First-principles data

aqueous oxidation of the Si-H bond of Si(CH3)3-H (a cluster model of hydrogen-rich SiC or SiCO) by H2O2, 3 additional explicit water molecules, 1 M etchant, single-step oxidation by ωB97M-V/C-PCM//B3LYP-D4 (remark: this method missed its lab check; probably too high, as this functional overestimates saddles with a long O-O bond) -> activation free energy ΔG‡ with respect to the isolated reactants for Si–H/O–O cleavage and Si–O/H–O formation with 4 H transferred at 25 °C 169.1 kJ mol⁻¹
reaction of aqueous OH⁻ with Si(SiH3)3-Cl (a cluster model of Si after halogen etching) that breaks the Si-Cl bond, 1 additional explicit water molecule(s), etchant 1 mol/L, direct mechanism without adduct by ωB97M-V/SMD//B3LYP-D4 (remark: this method missed its lab check; no saddle was found, so a constrained structure stands in for it; with so few waters the separated reactants lie too high, so the etchant seems too reactive) -> activation free energy with respect to the isolated reactants at 25 °C (Si–Cl scission with Si–O formation and H transfer) 28.5 kJ mol⁻¹
aqueous InF2(H2O)-OIn(OH)2(H2O) + OH⁻ reaction (In–O cleavage, In2O3 cluster model), with 3 extra water molecules treated explicitly, 1 mol L⁻¹ etchant, via hydrolysis by PBE0-D3(BJ)/SMD//B3LYP-D4 (remark: this method missed its lab check; includes the metal's uptake of water; the metal may hold too few waters; forms with a further bridge, which can be much lower, were left out) -> activation free energy ΔG‡ for breaking the In-O bond at 25 °C (referenced to infinitely separated reactants) -50.1 kJ mol⁻¹